First-principles data

Crystal, Space group, Case, Theory, Remark, Result
gaseous TaCl4(OH), -, name: tetrachloro(hydroxo)tantalum, binary-encounter-Bethe (BEB) theory on G0W0 levels//ωB97X-D3(BJ), not checked against measurements, "electron-impact ionization rate coefficient (Maxwellian electrons, kT = 2 eV) 3.2e-16 m³/s; electron-impact ionization rate coefficient (Maxwellian electrons, kT = 3 eV) 3.2e-15 m³/s; electron-impact ionization rate coefficient (Maxwellian electrons, kT = 5 eV) 2.4e-14 m³/s; electron-impact ionization rate coefficient (Maxwellian electrons, kT = 10 eV) 1.3e-13 m³/s"
the reaction CH3CH* → CH3* + CH* on Ir(100), -, -, harmonic transition-state theory on r²SCAN+rVV10//rev-vdW-DF2, the same calculation in rev-vdW-DF2 missed its lab check on barriers, "log10 of the forward rate constant in s⁻¹ (200 °C) 1.1; log10 of the forward rate constant in s⁻¹ (300 °C) 3.2; log10 of the forward rate constant in s⁻¹ (400 °C) 4.6; log10 of the backward rate constant in s⁻¹ (300 °C, per site at unit coverages) -3.6"
initially unpassivated tungsten (110) surface with bromine adsorbed to an areal density of 1.2 atoms/nm², -, 0.85 nm² cell, r²SCAN+rVV10, -, number of broken back bonds in the cell 0
HI on the (0001) surface of ruthenium precovered with 6.9 chlorine atoms per nm², -, 1.02 nm² cell, RPBE//rev-vdW-DF2, the same calculation in rev-vdW-DF2 missed its lab check on clean surfaces; an adsorbed state may be short-lived, change in adsorption energy from the clean surface (positive if weaker) 0.78 eV
cubic CaO, "Fm-3m, cubic", "cleavage fracture on (110) planes, cut between atomic planes 1.69 Å apart, with Ca and O outermost on both sides", r²SCAN, not checked against measurements, "relaxed work of separation (both faces together, in the 1×1 cell) 3.40 J/m²; rigid work of separation (both faces together, unrelaxed) 3.75 J/m²; peak traction (in rigid separation) 22.3 GPa; opening at the peak traction 0.6 Å; rigid work of separation per broken bond 0.95 eV"
a-GaZnO (Ga:Zn = 5:1), -, "Ga atom (bonded to 4 O; to 5 O without the defect; 3.32 Å from the defect) at interstitial H (charge -1; as a hydroxyl; nearest metals Zn at 2.5 Å, Ga at 2.5 Å, Zn at 2.6 Å, Ga at 2.8 Å and Ga at 3.0 Å)", LAK on r²SCAN geometries, such values missed their lab check; a learned potential made the glass; metals trap two of the electrons, quadrupole coupling C_Q of ⁷¹Ga 18.3 MHz
"Cl substituted at Sc sites of the Al3Sc(111)/3C-SiC(111) coincidence interface, Si-terminated on the 3C-SiC side", -, "one solute atom per 1.16 nm², matched at 4:13 surface cells, rotated by 13.9°, SiC strained by 4.1% and 4.1%", r²SCAN, "this method missed its lab check; an idealized interface, with no sites tried inside the SiC; the conductor would break within itself first", Rice-Wang change in the work of separation per solute atom (negative if embrittling) (solute on the Al3Sc fracture surface) -0.82 eV; change in the work of separation per area (solute on the Al3Sc fracture surface) -0.11 J/m²
reaction Cu(hfac)(vtms)(g) + 4 O2(g) + 5/3 NH3(g) → Cu(s) + vtms(g) + 5 CO2(g) + 5/6 N2(g) + 6 HF(g), -, "hfac: hexafluoroacetylacetonate, vtms: vinyltrimethylsilane, SiC5H12", rev-vdW-DF2, "this method missed its lab check, putting depositions too far uphill", electronic reaction energy -17.86 eV; reaction free energy with each gas at 1 bar (200 °C) -22.39 eV; reaction free energy with each gas at 1 bar (300 °C) -23.27 eV; reaction free energy with each gas at 1 bar (400 °C) -24.16 eV
amorphous HfO2 with 6.7 F per nm², -, "N atom (bonded to 2 C and Hf, and to Hf of the surface; one of 2 alike) of intact adsorbed Hf(NMe2)4, coverage 0.84 per nm²", PBEsol ΔSCF on r²SCAN+rVV10 geometries, "its lab check passed, but had no case like this; one small patch, and a learned potential made the glass; the surface is metastable, as it has a lower form", "core-level N 1s binding energy (from the vacuum level of the adsorbate-free surface, calibrated to one measured line) 404.22 eV"
cubic MgO, "Fm-3m, cubic", "B–Na complex (B(Mg)–Na(Mg)), charge +1, spin 1/2, about C1 symmetry, nucleus: O with 4 Mg at 2.02 to 2.15 Å and 1 Na at 2.27 Å, with the most spin", r²SCAN on HSE06 geometries, -, quadrupole coupling eQVzz/h of ¹⁷O -12.2 MHz; net spin on the atom (in its Voronoi cell) 0.647 electrons
exchange reaction InCl3(g) + BBr3(g) → InBrCl2(g) + BBr2Cl(g), -, -, PW6B95-D3(BJ)//ωB97X-D3(BJ), not checked against measurements, reaction enthalpy at 298 K -30.7 kJ/mol
cubic diamond (C), -, "Cl substitutional, net spin 3 μB at charge 0 and 2 μB at charge -1", DD-r²SCAN, the spin is unsure; such values missed their lab check, emission width at 0 K (electron capture at charge 0) 0.36 eV; emission width at 0 K (hole capture at charge -1) 0.37 eV
gas-phase oxidative addition of CH3CH2I to Mo(CH2CHCHCH2)2 to form Mo(CH2CHCHCH2)2(C2H5)I, -, -, ωB97X-D3(BJ), the path may end in a higher isomer of the product, "C-I distance (broken bond, in the product) 4.48 Å; C-I Mayer bond order (broken bond, in the product) 0.00; Mo-C distance (new bond in the product) 2.17 Å; Mo-C Mayer bond order (new bond in the product) 0.95; Mo-I distance (new bond in the product) 2.79 Å; Mo-I Mayer bond order (new bond in the product) 0.94"
the reaction Al(Me-amd)I2* → AlI2* + Me-amd* on Al-terminated NiAl(100), -, "Me-amd: N,N'-dimethylacetamidinate", RPBE//rev-vdW-DF2, "the surface itself rearranges; only an estimate, as no saddle converged; further bonds break past the saddle", energy of the transition state relative to the gas-phase reactant -0.39 eV
Cu substituting for Sc at the coincidence interface of Al3Sc(111) with Ti(0001), -, "one solute atom per 0.87 nm², matched at 1:4 surface cells, rotated by 0°, Ti strained by -1.6% and -1.6%", RPBE, "the same calculation in r2SCAN missed its lab check; an idealized interface, with no sites tried inside the Ti; the conductor would break within itself first", Rice-Wang change in the work of separation per solute atom (negative if embrittling) (solute on the Al3Sc fracture surface) 0.69 eV
substitutional Ni atom in the top layer of Mo(111), -, -, rev-vdW-DF2, this method missed its lab check on pure metals, "substitution energy (Ni taken from ferromagnetic solid Ni, Mo returned to solid Mo) -0.39 eV; segregation energy (from the like site 5.2 Å deep, negative if this site is favored) -1.38 eV"
C-for-Si substitution in the near-interface region of the SiO2/4H-SiC(11-20) stack, -, "2.1 Å into the amorphous SiO2 from interface 2, at a site bonded to 4 O", HSE, one site in one model; this method missed its lab check, transition level above valence band of 4H-SiC (+1/0) 1.07 eV; transition level below conduction band of 4H-SiC (+1/0) 2.07 eV; transition level above valence band of amorphous SiO2 (+1/0) 3.22 eV; transition level below conduction band of amorphous SiO2 (+1/0) 4.25 eV
"PtSSe (Se/Pt/S, bottom to top) atop monolayer HfS2, AbC BaC stacking", -, "sites lettered from the bottom, anions in capitals, strained to a common lattice", DFT-LDA, not checked against measurements, calculated band gap 0.27 eV
"In-Ga-Zn oxide (amorphous, 3:1:1 metal atomic ratio)", -, "Ga atom (bonded to 5 O at 1.86 to 2.05 Å), defect-free, quenched sample 5", LAK on r²SCAN geometries, such values missed their lab check; a learned potential made the glass, quadrupole coupling C_Q of ⁷¹Ga -6.7 MHz
cubic TiRu, "Pm-3m, cubic", "Ga-on-Ru substitution, rich limits set by the pure elements or spontaneous vacancies, ignoring other compounds", PBEsol on r²SCAN geometries, not checked against measurements, "solution energy (Ru-rich, Ga from bulk Ga) 0.89 eV; solution energy (Ti-rich, Ga from bulk Ga) -0.62 eV"
sinoite (Si2N2O), -, "Al–B complex (Al(Si)–B(Si)), charge -1, spin 1/2, about C1 symmetry, nucleus: N with 3 Si at 1.72 to 1.74 Å, 2.85 Å from the atom with the most spin", DD-PBE0 on HSE06 geometries, -, isotropic ¹⁴N hyperfine coupling a 4.18 MHz; axial ¹⁴N hyperfine coupling b (A∥ = a + 2b) 1.48 MHz; quadrupole coupling eQVzz/h of ¹⁴N -2.25 MHz; net spin on the atom (in its Voronoi cell) 0.024 electrons
"chlorine-passivated (2×1) reconstruction of the germanium (001) surface, outside the reaction site", -, "reaction Si3H8(g) → SiH(SiH3)2* + H* (dissociative adsorption) at the two atoms of one dimer (bare Ge and bare Ge), 2.56 nm² cell", transition-state theory on HSE06-D3(BJ)//r²SCAN+rVV10, r2SCAN+rVV10 missed its lab check on barriers, "log10 of the rate of crossing the barrier in s⁻¹ (from the gas at 1 Torr, per free site, 300 °C) 4.4; log10 of the rate of crossing the barrier in s⁻¹ (from the gas at 1 Torr, per free site, 400 °C) 3.8; log10 of the rate of crossing the barrier in s⁻¹ (from the gas at 1 Torr, per free site, 500 °C) 3.4; log10 of the rate constant of crossing the barrier in s⁻¹ (from the adsorbed state, 300 °C) 7.9; log10 of the rate constant of crossing the barrier in s⁻¹ (from the adsorbed state, 400 °C) 8.6; log10 of the rate constant of crossing the barrier in s⁻¹ (from the adsorbed state, 500 °C) 9.2"
clean m-ZrO2(-111), -, "surface O atom (bonded to H and 2 Zr; donating an H bond to S; 0.1 Å above the adsorbate-free surface's top heavy atom) beside reacted MeSH (split into CH3S (on Zr) and H (on O)), coverage 0.75 per nm²", HSE06 ΔSCF on r²SCAN+rVV10 geometries, "its lab check passed, but had no case like this; other products may be lower", "core-level O 1s binding energy (from the vacuum level of the adsorbate-free surface, calibrated to one measured line) 536.51 eV; core-level O 1s binding-energy shift (relative to the substrate's own line) 1.33 eV"
Ga(CH3)2F + HF → Ga(CH3)F2 + CH4 (gas-phase protonolysis), -, -, PBE0-D3(BJ)//ωB97X-D3(BJ), -, reaction enthalpy at 298 K -95.1 kJ/mol
Si-Si bond cleavage in Si(OH)3-SiH3 (a cluster model of silicon) by H3PO4 in aqueous solution, -, "3 further explicit waters, etchant at 1 mol/L, associative path", ωB97M-V/SMD//B3LYP-D4, this method missed its lab check, electronic energy of the intermediate relative to the separated reactants (adduct) -19.0 kJ/mol
(111)-oriented CaF2 surface, -, "ligand transfer F* + Sn(acac)2 → acac* + SnF(acac), which hands acac to a top Ca atom (originally bonded to 7 F), 1.52 nm² cell", ωB97M-V//r²SCAN+rVV10, r2SCAN+rVV10 missed its lab check on barriers; a higher saddle may lie on the way; a lower path may exist, "activation barrier (from the adsorbed state) 0.79 eV; transition-state energy (relative to the separated reactants) -0.30 eV; reverse barrier (from the adsorbed products) 0.82 eV; overall barrier (largest rise from any state to a later one, desorption included) 1.41 eV"
VN, P-6m2, "Ni on N's site, rich limits set by the pure elements or spontaneous vacancies, ignoring other compounds", r²SCAN, not checked against measurements, "solution energy (V-rich, Ni from bulk Ni) 5.16 eV; solution energy (N-rich, Ni from bulk Ni) 7.86 eV"
am-Ga2O3, -, "H atom (neighbours Ga at 1.56 Å (which has 3 O); nearest O at 2.41 and 2.62 Å) at an O vacancy holding one H (charge 0; as H on metal; the missing O was bonded to 3 Ga; nearest metals Ga at 1.8 Å, Ga at 2.3 Å, Ga at 2.8 Å, Ga at 3.1 Å and Ga at 3.6 Å)", r²SCAN, a learned potential made the glass; this form is never the stable one in HSE06, net s spin on the atom (in its PAW sphere) 0.001 electrons
4H-SiC, -, "Al–C complex (Al(Si)–C(i)), 4H polytype, charge -1, on the Si site with 4 C at 1.88 to 1.89 Å and the C site with 4 Si at 1.88 to 1.90 Å", r²SCAN, such values missed their lab check; the frozen core may make Si's shifts 10 to 20% too large, initial-state Si 2p binding-energy shift from the perfect crystal (one atom 2.4 Å from the defect's centre) -0.54 eV; initial-state Si 2p binding-energy shift from the perfect crystal (one atom 2.5 Å from the defect's centre) -0.75 eV; initial-state Si 2p binding-energy shift from the perfect crystal (one atom 2.9 Å from the defect's centre) -0.73 eV; initial-state Si 2p binding-energy shift from the perfect crystal (one atom 3.6 Å from the defect's centre) -0.32 eV; initial-state Si 2p binding-energy shift from the perfect crystal (one atom 3.7 Å from the defect's centre) -0.44 eV; initial-state Si 2p binding-energy shift from the perfect crystal (one atom 3.9 Å from the defect's centre) -0.43 eV
low-density amorphous SiO2, -, "one NO molecule, at one cell's bottleneck, centred 3.44 Å from the nearest atom of the undisturbed glass, closest contact O to O 3.07 Å", r²SCAN on r²SCAN+rVV10 geometries, "not checked against measurements; the glass is a bond-switching model; the search can miss sites where the gas takes an electron or reacts; what the saddle joins is unconfirmed; the top is approximate, as no saddle converged", "barrier to permeation (highest point of the easiest path through the glass, relative to the free gas) -0.06 eV; barrier to diffusion (highest point of the easiest path through the glass, relative to the lowest site) 0.09 eV"
CH3CH2C adsorbed on the Si/Ti-terminated Ti5Si3(0001) surface, -, -, rev-vdW-DF2, the program warned about an electronic state, shortest bond from adsorbate C to surface Ti 1.98 Å; shortest bond from adsorbate C to surface Si 2.16 Å; shortest bond from adsorbate H to surface Ti 2.08 Å; longest C-C bond length within the adsorbate 1.53 Å; longest C-H bond length within the adsorbate 1.16 Å
"shorted HfO2-based FeCAP (Pca21 phase, (111) orientation) with Cr(111) electrodes", -, "6 cation planes thick, bcc Cr strained to fit the film, abrupt single-domain model, polarization counted from cubic fluorite", PBEsol on r²SCAN+rVV10 geometries, the same calculation in r2SCAN+rVV10 missed its lab check; the electrode is strained by up to 5.6%; sensitive to spin; includes any change in the interface's bonding, change in the electron barrier on polarization switching (pointing away from the electrode minus toward it) -0.41 eV